DFT results

rubidium tetrafluoroaluminate (111) on cubic carbon(100), coincidence cell 2
functional: r²SCAN+rVV10 with HSE06 band edges
hole barrier from RbAlF4 into C: -4.50 eV
electron barrier from C into RbAlF4: -0.140 eV

cubic cadmium sulfide (110) on RbTmS2(10-14)
functional: r²SCAN+rVV10 with HSE06 band edges
remark: 4f levels left out
hole barrier from CdS into RbTmS2: -0.00804 eV
electron barrier from RbTmS2 into CdS: -1.08 eV

potassium iodide (100) on CaPtO3(110)
functional: r²SCAN+rVV10 with HSE06 band edges
hole barrier from KI into CaPtO3: -0.0354 eV
electron barrier from CaPtO3 into KI: 1.57 eV

osmium diphosphide (101) on monoclinic gallium oxide (100), coincidence cell 2
functional: r²SCAN+rVV10 with HSE06 band edges
hole barrier from OsP2 into Ga2O3: 3.08 eV
electron barrier from Ga2O3 into OsP2: 0.290 eV

lead sulfide (110) on rhombohedral germanium telluride (11-20)
functional: r²SCAN+rVV10 with HSE06 band edges
hole barrier from PbS into GeTe: -0.580 eV
electron barrier from GeTe into PbS: -0.842 eV

cubic cadmium sulfide (111)B on RbLaS2(0001), coincidence cell 3
functional: r²SCAN+rVV10 with HSE06 band edges
hole barrier from CdS into RbLaS2: 0.415 eV
electron barrier from RbLaS2 into CdS: -0.902 eV

boron phosphide (100) on ScAlN2(010) [wurtzite (10-10)]
functional: r²SCAN+rVV10 with HSE06 band edges
hole barrier from BP into ScAlN2: 2.31 eV
electron barrier from ScAlN2 into BP: 0.0455 eV

lutetium phosphate (110) on monoclinic gallium oxide (100)
functional: r²SCAN+rVV10 with HSE06 band edges
hole barrier from LuPO4 into Ga2O3: -1.00 eV
electron barrier from Ga2O3 into LuPO4: 3.12 eV

cadmium fluoride (110) on titanium dioxide (100) [P4_2/mnm]
functional: r²SCAN+rVV10 with HSE06 band edges
hole barrier from CdF2 into TiO2: -3.12 eV
electron barrier from TiO2 into CdF2: -1.27 eV

I4/mcm CsN3(112) on P42/mnm MgF2(100)
functional: r²SCAN+rVV10 with HSE06 band edges
hole barrier from CsN3 into MgF2: 4.13 eV
electron barrier from MgF2 into CsN3: -0.0979 eV

AlInAs2(001) [zincblende (100)] on strontium oxide (100)
functional: r²SCAN+rVV10 with HSE06 band edges
hole barrier from AlInAs2 into SrO: 2.36 eV
electron barrier from SrO into AlInAs2: -1.02 eV

P42/mmc PtS(101) on I4/mmm SrO2(001)
functional: r²SCAN+rVV10 with HSE06 band edges
hole barrier from PtS into SrO2: 2.33 eV
electron barrier from SrO2 into PtS: -0.812 eV

P4/mmm K2PtCl4(111) on Fd-3m Si(110), fit 3
functional: r²SCAN+rVV10 with HSE06 band edges
hole barrier from K2PtCl4 into Si: -1.89 eV
electron barrier from Si into K2PtCl4: 0.0693 eV

NaErS2(10-14) on tin telluride (100), coincidence cell 2
functional: r²SCAN+rVV10 with HSE06 band edges
remark: 4f levels left out
hole barrier from NaErS2 into SnTe: -1.99 eV
electron barrier from SnTe into NaErS2: 0.893 eV

ScPdSb(110) on titanium dioxide (110) [P4_2/mnm]
functional: r²SCAN+rVV10 with HSE06 band edges
hole barrier from ScPdSb into TiO2: 3.31 eV
electron barrier from TiO2 into ScPdSb: 0.336 eV

orthorhombic barium titanate (010) on barium stannate (110), coincidence cell 2
functional: r²SCAN+rVV10 with HSE06 band edges
hole barrier from BaTiO3 into BaSnO3: 0.250 eV
electron barrier from BaSnO3 into BaTiO3: 1.18 eV

P4/nmm CaHI(001) on Fm-3m NaBr(100)
functional: r²SCAN+rVV10 with HSE06 band edges
hole barrier from CaHI into NaBr: 0.0734 eV
electron barrier from NaBr into CaHI: -1.35 eV

Pm-3m SrZrO3(100) on I41/amd ZrSiO4(110)
functional: r²SCAN+rVV10 with HSE06 band edges
hole barrier from SrZrO3 into ZrSiO4: 1.32 eV
electron barrier from ZrSiO4 into SrZrO3: -0.319 eV

magnesium silicon arsenide (110) on Si3Ge(210) [diamond structure (310)]
functional: r²SCAN+rVV10 with HSE06 band edges
hole barrier from MgSiAs2 into Si3Ge: -0.845 eV
electron barrier from Si3Ge into MgSiAs2: 0.0863 eV

Sr3GeO(100) on barium zirconate (110)
functional: r²SCAN+rVV10 with HSE06 band edges
hole barrier from Sr3GeO into BaZrO3: 4.57 eV
electron barrier from BaZrO3 into Sr3GeO: 0.550 eV

tin dioxide (100) on lead sulfide (100)
functional: r²SCAN+rVV10 with HSE06 band edges
hole barrier from SnO2 into PbS: -3.85 eV
electron barrier from PbS into SnO2: -1.44 eV

R-3 YI3(0001) on I41/a CaZnF4(112)
functional: r²SCAN+rVV10 with HSE06 band edges
hole barrier from YI3 into CaZnF4: 3.08 eV
electron barrier from CaZnF4 into YI3: -1.36 eV

lithium telluride (111) on gallium arsenide (111)B
functional: r²SCAN+rVV10 with HSE06 band edges
hole barrier from Li2Te into GaAs: -0.631 eV
electron barrier from GaAs into Li2Te: 0.982 eV

R-3m KHoS2(0001) on Cmcm InPO4(010)
functional: r²SCAN+rVV10 with HSE06 band edges
remark: 4f levels left out
hole barrier from KHoS2 into InPO4: 3.94 eV
electron barrier from InPO4 into KHoS2: 2.59 eV

lithium phosphate (101) on copper aluminum ditelluride (001)
functional: r²SCAN+rVV10 with HSE06 band edges
hole barrier from Li3PO4 into CuAlTe2: -2.85 eV
electron barrier from CuAlTe2 into Li3PO4: 3.00 eV

Fm-3m PbSe(100) on P-4m2 AlInP2(100) [zincblende (110)]
functional: r²SCAN+rVV10 with HSE06 band edges
hole barrier from PbSe into AlInP2: 0.679 eV
electron barrier from AlInP2 into PbSe: -1.20 eV

P-3m1 BaMg2Sb2(0001) on Fd-3m Ge(100), fit 2
functional: r²SCAN+rVV10 with HSE06 band edges
hole barrier from BaMg2Sb2 into Ge: -0.624 eV
electron barrier from Ge into BaMg2Sb2: -0.129 eV

Pnnm OsP2(001) on R-3m Ba3V2O8(0001), fit 2
functional: r²SCAN+rVV10 with HSE06 band edges
hole barrier from OsP2 into Ba3V2O8: 3.26 eV
electron barrier from Ba3V2O8 into OsP2: -0.704 eV

Fm-3m ThO2(111) on P63/mmc MoSe2(0001)
functional: r²SCAN+rVV10 with HSE06 band edges
hole barrier from ThO2 into MoSe2: -1.84 eV
electron barrier from MoSe2 into ThO2: 2.79 eV

Ca2ZnN2(001) on magnesium titanate (10-14)
functional: r²SCAN+rVV10 with HSE06 band edges
hole barrier from Ca2ZnN2 into MgTiO3: 4.29 eV
electron barrier from MgTiO3 into Ca2ZnN2: 0.622 eV

calcium sulfide (100) on lanthanum copper oxysulfide (001)
functional: r²SCAN+rVV10 with HSE06 band edges
hole barrier from CaS into LaCuOS: -1.07 eV
electron barrier from LaCuOS into CaS: -0.528 eV

sodium fluoride (100) on germanium selenide (100)
functional: r²SCAN+rVV10 with HSE06 band edges
hole barrier from NaF into GeSe: -3.62 eV
electron barrier from GeSe into NaF: 3.88 eV